| compound | space group | case | functional | result |
|---|---|---|---|---|
| Hf3AlC | Pm-3m | - | DFT (LDA) | Poisson's ratio from the Hill-averaged bulk and shear moduli 0.286; speed of sound (longitudinal, polycrystalline) 4.987 km s⁻¹; transverse acoustic velocity v_T in polycrystalline form 2.731 km s⁻¹; Debye temperature (elastic) 353.6 K |
| orthorhombic TiZr2HfO8 | Cmm2, no. 35 | - | DFT-PBE | average volume per atom 12.3 Å³ per atom |
| rock-salt niobium carbide | Fm-3m, no. 225 | +2.25% biaxial strain parallel to (001) | MEAM (force field) | ΔE vs. the undeformed cell 20.01 meV/atom; mean in-plane stress σ_∥ (positive = tensile) 11.46 GPa |
| hexagonal ordered W0.5Mo0.5O2 | P-6m2, no. 187 | under uniaxial strain of -1% in the [1-100] direction | DFT (LDA) | frequency of the lowest Γ-point optical mode (negative values denote imaginary frequencies) 33.02 cm⁻¹ |